crystal; system; method; remark; ETS(covered) − ETS(clean), both relative to the gas phase [eV]
*CH3CH(CH3)OH → *CH3CH(CH3)O + *H on CH2CHCH2*-precovered Rh(111), 3.0 CH2CHCH2* nm⁻²; slab cell with a surface area of 1.01 nm²; rev-vdW-DF2; "this method missed its lab check on clean surfaces' barriers; it binds differently on the clean surface"; 0.07
the reaction HCHO* → HCO* + H* on Mo(110) precovered with 1.7 PhEt per nm²; 1.75 nm² cell, PhEt: ethylbenzene; optB88-vdW//rev-vdW-DF2; "the same calculation in rev-vdW-DF2 missed its lab check on clean surfaces' barriers; the search may have missed a lower arrangement of the layer; the clean surface's cell may differ in width"; -0.01